First-principles data

PBEsol on r²SCAN+rVV10 geometries run on vacuum-separated Hf0.5Zr0.5O2 (101) slab containing 8 cation planes and constructed from the tetragonal structure (space group P42/nmc), Miller indices referred to a 3.6 × 3.6 × 5.2 Å cell, alternating Hf and Zr planes, clean surface (remark: not checked against measurements) finished: surface energy (mean of both faces) = 1.22 J/m², energy relative to the bulk monoclinic (P21/c) phase = 320.6 meV per cation, energy of the crystal that it was cut from relative to the bulk monoclinic (P21/c) phase = 106.6 meV per cation, magnitude of the difference between its faces' vacuum levels = 0.02 eV
HSE06 on r²SCAN+rVV10 geometries run on a free-standing (100) film of 5 cation layers cut from non-polar orthorhombic (Pbcn) ZrO2, indexed on a 5.0 × 5.6 × 5.2 Å cell, bare (remark: not checked against measurements; the Pbcn crystal isn't quite a minimum; it may have no barrier to the lower form; only metastable) finished: surface energy (mean of both faces) = 1.93 J/m², energy relative to the bulk monoclinic (P21/c) phase = 814.4 meV per cation, magnitude of the difference between its faces' vacuum levels = 0.00 eV
HSE06 on r²SCAN+rVV10 geometries run on free-standing (111) slab of polar orthorhombic (Pca21) HfO2 with 2 cation layers, polar direction c, 45 Å² surface cell with 1 H⁺ attached to the negative face and 1 OH⁻ to the positive face (remark: not checked against measurements) finished: surface energy (mean of both faces, relative to the crystal and free H2O at 0 K) = 0.95 J/m², energy relative to the bulk monoclinic (P21/c) phase and free H2O at 0 K = 736.4 meV per cation, energy of the crystal that it was cut from relative to the bulk monoclinic (P21/c) phase = 72.4 meV per cation, energy change from the bare film (per pair of charges put on the faces, taking up H2O, negative if favorable) = -1.555 eV